HSE06 on r2SCAN geometries gives an O atom (bonded to 2 In and 1 Ga; to 2 In, 1 Ga and 1 Zn without the defect; 3.87 Å from the defect) at interstitial H (charge -1; as H on metal; nearest metals Ga at 1.6 Å, In at 2.6 Å, Zn at 2.7 Å, In at 3.4 Å and Ga at 3.6 Å) in low-density a-InGaZnO$_4$ (ρ = 4.75 g/cm³) (remark: such values missed their lab check; a learned potential made the glass; usually not the lowest form at this charge) a ¹⁷O quadrupole coupling constant (C_Q) of 4.72 MHz.